| Compound | Symmetry | Case | Method | Remark | Result |
|---|---|---|---|---|---|
| diamond cubic Si | - | Ge-Zn pair (GeSi–ZnSi), charge -1, spin 1/2, about Cs symmetry, nucleus: Si with 4 Si at 2.36 Å, 3.81 Å from the atom with the most spin, mean of 2 alike | DFT-HSE06 | sensitive to the k-mesh | spin density integrated over the atom's Voronoi cell 0.034 electrons; atomic s spin population ρs (PAW sphere) 0.002 electrons; p-projected spin magnetization within the atom's PAW sphere 0.014 electrons; d contribution to the site's PAW-sphere spin magnetisation 0.001 electrons |
| amorphous oxide with a metal composition of In:Ga:Zn = 1:2:1 | - | Zn atom (neighbours O at 1.92, 1.97 and 1.98 Å; H at 1.68 Å; nearest metal Ga at 3.04 Å; 1.68 Å from the defect) at interstitial H (charge -1; as H on metal; nearest metals Zn at 1.7 Å, In at 2.0 Å, In at 2.6 Å, Zn at 3.0 Å and Ga at 3.1 Å) | HSE06 ΔSCF on r2SCAN geometries | not checked against measurements; a learned potential made the glass; usually not the lowest form at this charge; without the cell's charged background, about 0.2 eV higher per unit of positive charge | Zn 2p core-level shift (CLS) from the mean Zn binding energy in the pristine film 0.07 eV |
| BH2F* → BH2* + F* on Mo(321) | - | - | r2SCAN+rVV10//rev-vdW-DF2 | the same calculation in rev-vdW-DF2 missed its lab check | activation energy from the adsorbed reactant 0.23 eV; Ea,app (from the gas-phase reactant) -2.00 eV |
| gas-phase dissociative ionization e⁻ + GaMe(OH2) → GaMe⁺ + H2O + 2 e⁻ | - | - | B2GP-PLYP-D3(BJ)//ωB97X-D3(BJ) | not checked against measurements | thermodynamic threshold (T = 0 K) 7.96 eV |
| a free-standing (101) film of 8 cation layers cut from polar orthorhombic (Pca21) HfO2 | - | polar axis c, with 2 × (F⁻ added on the positive face and O replaced by F on the negative face) per 36 Å² cell | one-shot HSE06 on r2SCAN+rVV10 orbitals and geometries | not checked against measurements; it may have no barrier to the lower form; only metastable | IE shift vs. bare film (from bulk Ev, avg. of both faces) 0.38 eV |
| surface reaction CH3CH2OH* + I* ⟶ CH3CH2O* + HI* on the Cu(111) slab | - | - | harmonic transition-state theory on RPBE//rev-vdW-DF2 | only an estimate, as no saddle converged | 200 °C forward rate constant per site at unit coverages, log10(k/s⁻¹) -5.2; 300 °C forward rate constant per site at unit coverages, log10(k/s⁻¹) -2.1; 400 °C forward rate constant per site at unit coverages, log10(k/s⁻¹) 0.1; 300 °C reverse rate constant per site at unit coverages, log10(k/s⁻¹) 10.8 |
| CNH2* → CNH* + H* on C49 TiSi2(021) (Si-terminated, a < c < b setting) | - | - | RPBE//rev-vdW-DF2 | not checked against measurements | reaction energy at infinite separation of the adsorbed species 0.02 eV |
| SiH3OC(CH3)(CHC(CH3)(O))* → SiH3* + acac* on Ni(111) | - | acac: acetylacetonate | harmonic transition-state theory on optB88-vdW//rev-vdW-DF2 | the same calculation in rev-vdW-DF2 missed its lab check on barriers; the path may rise further; it probably has a faster way to split; only an estimate, as no saddle converged | 300 °C reverse rate constant per site at unit coverages, log10(k/s⁻¹) -0.8; log10 of the reactive sticking coefficient at 300 °C 0.0 |
| amorphous Ga-Zn oxide (Ga:Zn = 2:1) | - | O atom (neighbours Ga at 1.85 Å (which has 4 O), Ga at 1.87 Å (3 O), Zn at 2.17 Å (6 O); 2.92 Å from the defect) at an O vacancy (charge 0; the missing O was bonded to 2 Ga and 1 Zn; nearest metals Ga at 1.5 Å, Ga at 1.7 Å, Zn at 2.2 Å, Ga at 3.2 Å and Ga at 3.3 Å) | DFT-r2SCAN | not checked against measurements; a learned potential made the glass; with the core hole its sign may differ | initial-state oxygen 1s core-electron binding energy minus its mean value in the film without defects -0.31 eV; initial-state oxygen 1s core-electron binding energy minus that of the same atom without the defect -0.32 eV |
| Al-Sc compound Al3Sc | - | (223) face, L12 structure, unreconstructed, vicinal to (111), second lowest-energy edge termination in PBEsol at midway chemical potentials, whose least coordinated atom is Al with 7 neighbours, with 0.33 fewer Sc atoms per period than the crystal and its terraces would have | LDA on rescaled PBEsol geometries | not checked against measurements | E_vac − EF 4.3 eV |
| Pca2₁ ZrO2 | - | (111) film at -3% biaxial strain, single domain, axis 1 the long one and 3 along the polarization as counted from fluorite | DFT-r2SCAN | not checked against measurements | elastic constant C44 90 GPa; elastic constant C55 96 GPa; elastic constant C66 135 GPa |
| 4H-SiC | P63mc | Li on Si's site, 4H polytype, quasi-cubic (k) Si site, neutral, 3 unpaired electrons, 1e20 defects/cm³, 300 K, relaxation-time approximation | r2SCAN + T-matrix and Boltzmann transport | this method missed its lab check; leaves out scattering by the defect's spin or reorientation; the change in the bonds probably reaches beyond the atoms calculated | frequency at which the cumulative κL reaches 50% of its total 2.6 THz; phonon mean-free-path threshold below which 50% of heat conduction occurs 1400 nm |
| a free-standing (100) film of 6 cation layers cut from non-polar orthorhombic (Pbcn) Hf0.5Zr0.5O2 | - | indexed on a 4.9 × 5.7 × 5.2 Å cell, Hf and Zr in alternate planes, bare | r2SCAN+rVV10 | not checked against measurements; the k-mesh can miss a band edge | ionisation potential averaged over the two faces 7.59 eV; EA (average of both surfaces) 3.02 eV; calculated E_gap (counting any surface states) 4.6 eV |
| Ag_5 cluster on the clean TaC(100) surface | - | unreacted with the surface | RPBE | the same calculation in r2SCAN+rVV10 missed its lab check | energy of the heaped or upright form less the flat-lying form -0.08 eV |
| Ir(111) with 3.9 F per nm² on its terrace | - | etch step *IrF4 + *F → IrF5(g) (the Ir is an adatom, and takes F from the terrace), 1.02 nm² cell | RPBE//r2SCAN+rVV10 | not checked against measurements; the open-shell product is less sure | overall activation energy with desorption included, taken as the largest climb from any state to a later one 1.79 eV |
| β-Si3N4(0001) terminated with 6.0 NH2/nm² and 6.0 NH/nm² | - | etch step (*N)2(*NH)Si(NH2) + HF(g) → (*N)2SiF(NH2)···*NH2 (HF adding across the Si-N back bond (to *NH)), 1.50 nm² cell | RPBE//r2SCAN+rVV10 | r2SCAN+rVV10 missed its lab check on barriers; a higher saddle may lie on the way; the saddle covers only part of the step | barrier height measured from the adsorbed state 1.68 eV; energy of the transition state relative to the isolated reactants 1.19 eV; activation energy of the reverse reaction 0.32 eV |